{"formula": "CuHg2AlS4", "sg": "#82", "xc": "AMSET without the carriers' screening of phonons (r2SCAN's bands fitted to HSE06's, with spin-orbit coupling)", "AMSET electron drift mobility at T = 600 K [cm²/Vs]": 77, "AMSET-calculated power factor (PF) at 600 K, maximised over electron concentration [μW/(cm K²)]": 3.4, "thermoelectric power from AMSET for 10¹⁹ electrons/cm³ at 600 K [uV/K]": -175, "peak n-type ZT at 600 K with an assumed lattice thermal conductivity": 0.17, "AMSET electron mobility along the second-best axis at 600 K [cm²/Vs]": 80, "1/τ_POP (electrons, pure crystal, 600 K) [per ps]": 116.1}
{"formula": "Ag2MgGeSe4", "sg": "#82", "xc": "AMSET without the carriers' screening of phonons (r2SCAN's bands fitted to HSE06's, with spin-orbit coupling)", "AMSET electron drift mobility at T = 600 K [cm²/Vs]": 130, "AMSET-calculated power factor (PF) at 600 K, maximised over electron concentration [μW/(cm K²)]": 4.6, "thermoelectric power from AMSET for 10¹⁹ electrons/cm³ at 600 K [uV/K]": -171, "peak n-type ZT at 600 K with an assumed lattice thermal conductivity": 0.23, "AMSET electron mobility along the second-best axis at 600 K [cm²/Vs]": 124, "1/τ_POP (electrons, pure crystal, 600 K) [per ps]": 70.2}
{"formula": "CaBi2Te4", "sg": "#166", "xc": "AMSET without the carriers' screening of phonons (r2SCAN's bands fitted to HSE06's, with spin-orbit coupling)", "AMSET electron drift mobility at T = 600 K [cm²/Vs]": 106, "AMSET-calculated power factor (PF) at 600 K, maximised over electron concentration [μW/(cm K²)]": 4.7, "thermoelectric power from AMSET for 10¹⁹ electrons/cm³ at 600 K [uV/K]": -165, "peak n-type ZT at 600 K with an assumed lattice thermal conductivity": 0.22, "AMSET electron mobility along the second-best axis at 600 K [cm²/Vs]": 154, "1/τ_POP (electrons, pure crystal, 600 K) [per ps]": 98.7}
{"formula": "Cu2MgGeSe4", "sg": "#121", "xc": "AMSET without the carriers' screening of phonons (r2SCAN's bands fitted to HSE06's, with spin-orbit coupling)", "AMSET electron drift mobility at T = 600 K [cm²/Vs]": 319, "AMSET-calculated power factor (PF) at 600 K, maximised over electron concentration [μW/(cm K²)]": 8.3, "thermoelectric power from AMSET for 10¹⁹ electrons/cm³ at 600 K [uV/K]": -171, "peak n-type ZT at 600 K with an assumed lattice thermal conductivity": 0.39, "AMSET electron mobility along the second-best axis at 600 K [cm²/Vs]": 294, "1/τ_POP (electrons, pure crystal, 600 K) [per ps]": 27.3}
{"formula": "Sn3S4", "sg": "#12", "xc": "AMSET without the carriers' screening of phonons (r2SCAN's bands fitted to HSE06's, with spin-orbit coupling)", "AMSET electron drift mobility at T = 600 K [cm²/Vs]": 85, "AMSET-calculated power factor (PF) at 600 K, maximised over electron concentration [μW/(cm K²)]": 6.8, "thermoelectric power from AMSET for 10¹⁹ electrons/cm³ at 600 K [uV/K]": -224, "peak n-type ZT at 600 K with an assumed lattice thermal conductivity": 0.31, "AMSET electron mobility along the second-best axis at 600 K [cm²/Vs]": 51, "1/τ_POP (electrons, pure crystal, 600 K) [per ps]": 86.7}
{"formula": "ScAlCO", "sg": "#166", "case": "temperature: 600, bands: hse06, carriers: electrons, doping: 19", "xc": "AMSET without the carriers' screening of phonons (r2SCAN's bands fitted to HSE06's, with spin-orbit coupling)", "AMSET electron drift mobility at T = 600 K [cm²/Vs]": 29, "AMSET electron mobility along the second-best axis at 600 K [cm²/Vs]": 41, "POP share of the total electron scattering rate at 600 K (pure crystal) [%]": 98, "1/τ_POP (electrons, pure crystal, 600 K) [per ps]": 118.3, "AMSET carrier mobility at an n-type doping level of 10¹⁹ cm⁻³ and T = 600 K [cm²/Vs]": 24, "σ (AMSET, n_e = 10¹⁹ cm⁻³, T = 600 K) [S/cm]": 39}
{"formula": "Cu2AlBS4", "sg": "I-4", "xc": "AMSET without the carriers' screening of phonons (r2SCAN's bands fitted to HSE06's, with spin-orbit coupling)", "AMSET electron drift mobility at T = 600 K [cm²/Vs]": 76, "AMSET-calculated power factor (PF) at 600 K, maximised over electron concentration [μW/(cm K²)]": 11.6, "thermoelectric power from AMSET for 10¹⁹ electrons/cm³ at 600 K [uV/K]": -285, "peak n-type ZT at 600 K with an assumed lattice thermal conductivity": 0.40, "AMSET electron mobility along the second-best axis at 600 K [cm²/Vs]": 86, "1/τ_POP (electrons, pure crystal, 600 K) [per ps]": 47.3}
{"formula": "RbAgHfTe3", "sg": "#11", "xc": "AMSET without the carriers' screening of phonons (r2SCAN's bands fitted to HSE06's, with spin-orbit coupling)", "AMSET electron drift mobility at T = 600 K [cm²/Vs]": 11, "AMSET-calculated power factor (PF) at 600 K, maximised over electron concentration [μW/(cm K²)]": 4.8, "thermoelectric power from AMSET for 10¹⁹ electrons/cm³ at 600 K [uV/K]": -371, "peak n-type ZT at 600 K with an assumed lattice thermal conductivity": 0.25, "AMSET electron mobility along the second-best axis at 600 K [cm²/Vs]": 6, "1/τ_POP (electrons, pure crystal, 600 K) [per ps]": 247.9}
{"formula": "Cs2Te3", "sg": "#36", "xc": "AMSET without the carriers' screening of phonons (r2SCAN's bands fitted to HSE06's, with spin-orbit coupling)", "AMSET electron drift mobility at T = 600 K [cm²/Vs]": 22, "AMSET-calculated power factor (PF) at 600 K, maximised over electron concentration [μW/(cm K²)]": 7.0, "thermoelectric power from AMSET for 10¹⁹ electrons/cm³ at 600 K [uV/K]": -340, "peak n-type ZT at 600 K with an assumed lattice thermal conductivity": 0.33, "AMSET electron mobility along the second-best axis at 600 K [cm²/Vs]": 22, "1/τ_POP (electrons, pure crystal, 600 K) [per ps]": 172.5}
{"formula": "NaLuTe2", "sg": "#166", "xc": "AMSET without the carriers' screening of phonons (r2SCAN's bands fitted to HSE06's, with spin-orbit coupling)", "AMSET electron drift mobility at T = 600 K [cm²/Vs]": 15, "AMSET-calculated power factor (PF) at 600 K, maximised over electron concentration [μW/(cm K²)]": 12.9, "thermoelectric power from AMSET for 10¹⁹ electrons/cm³ at 600 K [uV/K]": -415, "peak n-type ZT at 600 K with an assumed lattice thermal conductivity": 0.52, "AMSET electron mobility along the second-best axis at 600 K [cm²/Vs]": 18, "1/τ_POP (electrons, pure crystal, 600 K) [per ps]": 254.3}